First-principles data

Task: estimate the r²SCAN+rVV10 result for Ge3 Mo2 Si5 V2 (Amm2, #38).
Answer: density of states within about 0.4 eV of the Fermi level 0.339 states/eV per atom

Task: estimate the DFT-HSE06 result for Hf at the Ti position (6-fold site) in Pd1 Sb2 Ti5 (C2/c, #15) (substituted fraction x = 1/20).
Answer: density of states within about 0.4 eV of the Fermi level 0.816 states/eV per atom

Task: estimate the r²SCAN+SOC result for ZrTaC (P2/m).
Answer: density of states within about 0.4 eV of the Fermi level 0.568 states/eV per atom

Task: estimate the DFT-PBEsol result for Sb2 Se1 Te1 Ti2 (Imm2, #44).
Answer: density of states within about 0.4 eV of the Fermi level 0.321 states/eV per atom and energy of mixing from TiSbTe and TiSbSe in the Immm structure 18.74 meV/atom

Q: What does DFT (LDA) give for TiNb3 (P4/mmm)?
A: The density of states within about 0.4 eV of the Fermi level is 1.576 states/eV per atom.

Task: estimate the DFT-PBEsol result for Ba at the Y position in GdFeO3-type YVO3 (doped with 25% barium).
Answer: density of states within about 0.4 eV of the Fermi level 0.466 states/eV per atom, spin polarisation near the Fermi level 91.97 %, net spin moment of the cell 7 μB and largest spin moment on one atom 1.349 μB

Q: What does DFT-PBEsol give for In2 Pd1 Zr1 (P4/mmm, #123)?
A: The density of states within about 0.4 eV of the Fermi level is 0.456 states/eV per atom.

Task: estimate the DFT-r2SCAN result for Zn at the Pd position in Ge1 Ni3 Pd1 Si3 (R3, #146) (substituted fraction x = 1/4).
Answer: density of states within about 0.4 eV of the Fermi level 0.397 states/eV per atom